DFT results

| Formula | Symmetry | Case | Functional | Remark | Result |
|---|---|---|---|---|---|
| LaYCu2 | P4/mmm, #123 | - | mBEEF | - | electronic density of states near the Fermi level (within about 0.4 eV) 0.717 states/eV per atom |
| Ni6Zn2Ge | P-62m, #189 | neutral vacant nickel site (13-fold site), 27-atom cell | SOGGA | - | electronic density of states near the Fermi level (within about 0.4 eV) 0.901 states/eV per atom |
| Co4PtNiAl2 | C2/m, #12 | neutral cobalt-on-aluminum antisite, 32-atom cell | DFT-HSE06 | doubtful: the cells may be in different spin or electronic states, so their differences needn't come from the stated change | electronic density of states near the Fermi level (within about 0.4 eV) 0.275 states/eV per atom; spin polarisation of the electronic states near the Fermi level -8.70 %; net spin magnetic moment per cell 34.52 μB; highest spin magnetic moment among all atomic sites 2.157 μB |
| SnSb3 | R-3m, #166 | - | vdW-DF-C09 | - | electronic density of states near the Fermi level (within about 0.4 eV) 0.344 states/eV per atom |
| Cs2Mo3As3 | P-6m2, #187 | - | r²SCAN+rVV10+SOC | - | electronic density of states near the Fermi level (within about 0.4 eV) 0.510 states/eV per atom |
| In5N2As3 | Cm, #8 | silicon-for-nitrogen substitution, 1 in 6 | r²SCAN+SOC | - | electronic density of states near the Fermi level (within about 0.4 eV) 0.188 states/eV per atom |
| Ni4GeSi3 | Cmc21 | - | DFT (LDA) | - | electronic density of states near the Fermi level (within about 0.4 eV) 0.292 states/eV per atom |
| Nb8Al | Fmmm, #69 | neutral vacant aluminum site, 36-atom cell | r²SCAN+SOC | - | electronic density of states near the Fermi level (within about 0.4 eV) 1.073 states/eV per atom |
| BaMg2AgGa | I4mm, #107 | neutral vacant barium site, 25-atom cell | DFT-PBEsol | - | electronic density of states near the Fermi level (within about 0.4 eV) 0.676 states/eV per atom |
| Sr2Pt4Ga3Sn | P-4m2, #115 | - | DFT (LDA) | - | electronic density of states near the Fermi level (within about 0.4 eV) 0.485 states/eV per atom |
| Ta3NbP4 | Imm2, #44 | neutral vacant phosphorus site (next to 1 Nb and 5 Ta), 32-atom cell | DFT-r2SCAN | - | electronic density of states near the Fermi level (within about 0.4 eV) 0.268 states/eV per atom |
| Y6Mg3ZnGa2 | Cm | - | DFT-PBEsol | - | electronic density of states near the Fermi level (within about 0.4 eV) 0.821 states/eV per atom; isotropic shear modulus μ (Hill approximation) 30.82 GPa; E_Hill 78.14 GPa; largest normal-mode wavenumber at the simulation cell's Brillouin-zone center 255.8 1/cm; ΔE_mix vs. P-3m1 Y3Zn2Ga and P-3m1 Y3Mg2Ga -4.079 meV/atom; Poisson's ratio (Hill) 0.268 |